DFT results

| crystal | symmetry | system | method | remark | result | expt. |
|---|---|---|---|---|---|---|
| Ir2ReO6 | P42/mnm | (103) surface | DFT-r2SCAN | - | surface energy 1.80 J/m² | - |
| BaSc₂IrGe | #129 | - | DFT-r2SCAN | the magnetic order is undecided | largest atomic moment 0.11 μB; magnetisation 0.05 T; size of the spin polarisation at Fermi level 5 % | - |
| Sr₃AsCl₃ | #221 | - | r2SCAN+rVV10 | - | density 3.33 g/cm³; energy above competing phases 17 meV/atom; cohesive energy 4.22 eV/atom | - |
| NaTl₅Sr₉O₁₂ | #157 | - | the study of doping limits (r2SCAN+rVV10, against HSE06's band edges) | - | p-type doping limit above the valence-band top 0.62 eV; n-type doping limit below the conduction-band bottom 1.02 eV; lower doping limit 0.62 eV | - |
| MnP-type PtSi | - | - | r2SCAN+rVV10 | - | density 12.39 g/cm³; energy above competing phases -38 meV/atom; cohesive energy 6.15 eV/atom; states at Fermi level 0.22 per eV per atom | density = 12.4 g/cm³ (orthorhombic, 298 K) |
| SrAl₂Si₃S₁₀ | #124 | - | DFT-r2SCAN | - | energy of formation -1.14 eV per atom | - |
| TiMoC2 | P63/mmc | interstitial H | DFT-r2SCAN | - | binding energy of one added H atom -1.33 eV; volume that one added H atom takes up 2.3 Å³; change of the cell's net moment with one H atom added 0.00 μB | - |
| perovskite ThTaN₃ | - | - | DFT-HSE06 | - | volume 13.1 Å³ per atom | - |
| Pt₂CuB₂ | #164 | - | DFT-r2SCAN | - | net moment 0.00 μB per atom | - |
| InMo₃O₆ | #189 | - | DFT-r2SCAN | - | density 5.56 g/cm³; energy above competing phases 130 meV/atom; cohesive energy 5.40 eV/atom; states at Fermi level 0.35 per eV per atom | - |
| Mg3NiSi4P8 | C2 | - | DFT-HSE06 | - | calculated band gap 1.26 eV | - |
| La₃CuSnSe₇ | #173 | - | r2SCAN+rVV10, without spin-orbit coupling, over all directions | - | mean electron mass 0.78 electron masses | - |
| BaZnAlF7 | C2/c | - | DFT-r2SCAN | - | net moment 0.00 μB per atom | - |
| MnFe₃Ga | #11 | (11-2) slab | DFT-r2SCAN | - | work function 3.83 eV | - |
| KMg₁₂O₁₀F₅ | #123 | - | DFT-HSE06 | - | calculated least direct gap 6.21 eV | - |
| La₂AlRhO₆ | #11 | (001) slab | DFT-r2SCAN | may be polar | surface energy 1.60 J/m² | - |